| compound | symmetry | method | result |
|---|---|---|---|
| K1 N3 | R-3m, No. 166 | HSE06 | computed energy band gap 5.48 eV |
| KSnF3 | P-1 | r2SCAN, of the electrons alone, at long wavelengths | n 1.628; birefringence 0.081 |
| Li1 Mg1 Pd1 Si1 | F-43m, No. 216 | r2SCAN | energy width ΔE of the transparent range above the lowest plasmon resonance 0.41 eV; bandwidth of hyperbolic dispersion 0.00 eV; C* (CIE L*C*h) 60; L* value 49; a* value 57; CIE b* -18 |
| B1 HfC | - | PBEsol | electron-phonon-coupling-weighted log-average phonon energy 38.5 meV; twice the first moment of the Eliashberg function α²F(ω) 490 meV² |
| alpha-Ta$_5$Si$_3$ | - | r2SCAN+rVV10 | bandwidth of hyperbolic dispersion 0.00 eV; C* (CIE L*C*h) 5; L* value 77; a* value 0.00; CIE b* 5; minimum plasma energy over polarizations 3.97 eV |
| Ca1 N2 Sn1 | P6$_3$/mmc, No. 194 | r2SCAN | V/N 13.1 Å³ per atom |
| Be1 Bi1 H1 Sr1 | P3m1, No. 156 | r2SCAN+rVV10 | volumetric mass density 6.39 g/cm^3; signed distance to the hull of all other phases (positive above) -14 meV atom⁻¹; E$_{coh}$ per atom 3.29 eV per atom |
| Cu2 Ge1 Na1 | R-3m, No. 166 | PBE | volumetric mass density 4.63 g/cm^3; signed distance to the hull of all other phases (positive above) 55 meV atom⁻¹; E$_{coh}$ per atom 2.99 eV per atom; Fermi-level density of states 0.34 per eV per atom |
| Co1 Ge1 | Pnma, No. 62 | r2SCAN | formation energy from the elements -0.10 eV per atom |
| In1 Li2 Tl1 | Fm-3m, No. 225 | isotropic Eliashberg theory in PBEsol, with spin-orbit coupling | T$_c$ (iso. Eliashberg, w/ SOC) 2.5 K |
| Br1 I1 Tl1 | I4/mmm, No. 139 | r2SCAN+rVV10, for the best-conducting or the mean polarisation | energy of the first plasmon for the polarisation of highest conductivity or averaged over polarisations 2.52 eV |
| Au1 Ga4 Zn4 | I4/mmm, No. 139 | r2SCAN | formation energy from the elements 0.05 eV per atom |